DFT results

H at the Σ5(001) twist GB in fcc Ir, interstitial dopant, areal concentration 2.71×10¹⁸ m⁻²
functional: r²SCAN + Landauer transport
remark: this method missed its lab check on pure metals' clean boundaries; may not be converged
solute-induced increase in specific grain boundary resistance: 0.025 fΩ m²
specific resistance: 0.628 fΩ m²
average probability of electron reflection: 56.0 %
conductance per area from the Landauer formula: 0.8912 ×10¹⁵ S/m²

Si at the coincidence interface of Ru(0001) with β-Si3N4(0001), interfacial solute density of one atom per 1.58 nm², 25:3 surface cells in coincidence at 30°, Si3N4 side strained by 2.6% and 2.6%
functional: r²SCAN
remark: not checked against measurements; an idealized interface, with no sites tried inside the Si3N4; the fracture surfaces are metastable; includes a transfer of charge that parted faces wouldn't have
ΔE_seg (free surface) for a solute moving from a bulk Ru substitutional site onto the Si3N4 fracture surface, negative if bound: 0.34 eV

monoclinic HfO2 (P21/c), Ta on Hf's site next to interstitial N, charge 0, on the O site with 3 Hf at 2.04 to 2.14 Å, atom: Ta with 7 O at 1.99 to 2.30 Å and 1 N at 2.04 Å, part of the defect
functional: r²SCAN
net Bader charge on Ta in the ground state: 2.86 e

wurtzite GaN, zinc incorporated on the gallium sublattice next to aluminum incorporated on the gallium sublattice (Zn_Ga–Al_Ga), charge 0, spin 1/2, about C1 symmetry, nucleus: Ga with 4 N at 1.95 Å, 5.04 Å from the atom with the most spin
functional: PBEsol on HSE06 geometries
remark: the isotropic part lacks core polarization
gallium-69 contact hyperfine constant: -12.6 MHz
anisotropic part (A∥ − a_iso)/2 of the ⁶⁹Ga hyperfine interaction: 2.97 MHz

ordered Hf0.5Zr0.5O2 (Pc, monoclinic), yttrium incorporated on the hafnium sublattice next to tantalum incorporated on the hafnium sublattice (Y_Hf–Ta_Hf), polar orthorhombic phase, Hf and Zr in alternate (001) planes, charge 0, atom: Y with 7 O at 2.15 to 2.35 Å, part of the defect
functional: r²SCAN
net Bader charge on Y in the ground state: 2.24 e

gas-phase formation of Hf(PH2)I3 and HI from HfI4 and PH3 by protonolysis
functional: ωB97X-D3(BJ)
reaction entropy change ΔS at 298 K and a pressure of 1 bar: 28.9 J/(mol K)
ΔZPE_rxn: -8.4 kJ mol⁻¹

hydroxylated (001) face of anatase-phase TiO2 bearing 4.7 terminal OH groups per square nanometer, surface Ti atom (bonded to 5 O, and to I of the adsorbate; 1.6 Å below the adsorbate-free surface's top heavy atom; one of 3 alike) beside intact adsorbed HfI4, adsorbate coverage of 0.78 per nm²
functional: r²SCAN ΔSCF on r²SCAN+rVV10 geometries
remark: its lab check passed, but had no case like this; the real surface's full reconstruction is left out; less sure for a transition metal in a compound
initial-state part of BE(Ti 2p3/2) − BE(substrate Ti 2p3/2): -0.29 eV

formation of [V(H3SiO4)(H2O)5]²⁺ from [V(H2O)6]³⁺ and H3SiO4⁻ in aqueous solution with release of H2O, ligand, in any protonation state: silicate
functional: r²SCAN-D4/SMD//B3LYP-D4 with 12 explicit outer waters
remark: the same calculation in ωB97M-V/SMD missed its lab check; the method's mean absolute error on like measurements is 2.9 log units
decadic logarithm of the complexation constant at 25 °C: 5.6

am-Ga2O3, O atom (bonded to 3 Ga; 2.89 Å from the defect) at interstitial H (charge -1; as a hydroxyl; nearest metals Ga at 2.4 Å, Ga at 2.4 Å, Ga at 2.9 Å, Ga at 3.3 Å and Ga at 3.4 Å)
functional: r²SCAN
remark: not checked against measurements; a learned potential made the glass; metals trap two of the electrons; includes a lasting rearrangement of the glass; without the cell's charged background, about 0.2 eV higher per unit of positive charge; with the core hole its sign may differ
O 1s binding energy shift without final-state effects, relative to the O average in the defect-free film: -0.04 eV
initial-state oxygen 1s core-electron binding energy minus that of the same atom without the defect: 0.02 eV

Al2SiO5 in non-crystalline form, reaction Al-O + HCl → Al-Cl + H-O of one molecule with one Al-O bond, one scissile bond of 1.92 Å selected for a low-lying transition state, with 5 O around the target Al and 3 Al around the leaving O, whose other bonds are at 124° and 127° to it
functional: transition-state theory on r²SCAN+rVV10
remark: not checked against measurements; a learned potential made the glass; no tunnelling or back reaction
log10(A/s⁻¹) at 25 °C (ZPE term included in A): 13.0
log10(A/s⁻¹) at 400 °C (ZPE term included in A): 12.8
log10(A/s⁻¹) at 900 °C (ZPE term included in A): 12.8

GaAlSb2 (P-4m2), interstitial N, an ordered alloy
functional: DD-RSH-CAM
remark: a lower state may be missing; this method missed its lab check on levels
zero-phonon line for electron capture in charge state 0: 0.58 eV
relaxation energy for electron capture in charge state 0: 0.35 eV
average vibrational quantum for electron capture by a centre of charge 0: 26 meV
lower bound to the Huang-Rhys S factor for electron capture at a centre in charge state 0: 13.5
classical electron capture barrier for charge state 0: 0.04 eV

W(110)/a-Al2O3/W(110), model's only W atom bonded to ten W and one Al in the electrode in a stack
functional: PBEsol on r²SCAN geometries
remark: atoms' shifts narrowly missed their lab check; one small model of the interface; the stack has a lower, rebuilt form
initial-state core-level binding-energy shift (CLS) of W 4f relative to the mean for the electrode's interior sites: -0.40 eV

silicon (111) terminated atop every surface silicon atom by hydrogen, with 7.8 hydrogen per nm² exchanged for fluorine, one impact of a neutral 25 eV Ar atom, 0° incidence, line of flight 1.72 Å from F located 1.6 Å above the top and 1.72 Å from Si located at the top, surface temperature 0 K
functional: r²SCAN molecular dynamics
remark: not checked against measurements; the slab is thin for this impact; one trajectory, not a mean
kinetic energy of the scattered Ar: 1.41 eV
percentage of initial kinetic energy retained by the reflected argon: 5.6 %
Ar reflection angle (from the surface normal): 22 deg
angle between the incident and final velocities of the scattered Ar: 158 deg

gaseous Ru(tmm)Cl2(CO)2, tmm: trimethylenemethane
functional: ωB97X-D3(BJ)
remark: a species has a lower, rearranged form
dipole moment μ: 3.94 D

SiO2 on Si0.75Ge0.25(110) strained to Si, O atom (bonded to 2 Si at 1.62 to 1.65 Å with an angle of 146°; 3.3 Å from the defect's centre; 0.7 Å into the amorphous SiO2 from the interface) at a Si dangling bond (backed by two Si and one Ge) with added F (charge 0; 0.3 Å into the Si0.75Ge0.25 from the interface) in a stack
functional: HSE
remark: one small model of the interface
q_O (IAO, ground state): -0.89 e

amorphous Ga-Zn oxide (Ga:Zn = 5:1), random O atom, defect-free
functional: LAK with a full core hole on r²SCAN geometries
remark: such values missed their lab check; a learned potential made the glass
mean O K-edge centroid energy for O bonded to 3 Ga (26 sites, 528–548 eV window, 1 eV broadening, calibrated against the experimental ZnO peak): 538.88 eV
mean O K-edge absorption centroid energy of the 6 O atoms bonded to 3 Ga and 1 Zn (window 528–548 eV, broadening 1 eV, energy scale calibrated to the measured peak of ZnO): 538.98 eV